First-principles data

tetragonal FeCrYSi2 (space group I-4m2); r2SCAN; states at the Fermi level per eV per atom of its element (Y 4d) 0.36; states at the Fermi level per eV per atom of its element (Cr 3d) 0.63; states at the Fermi level per eV per atom of its element (Fe 3d) 0.57; states at the Fermi level per eV per atom of its element (Si 3p) 0.10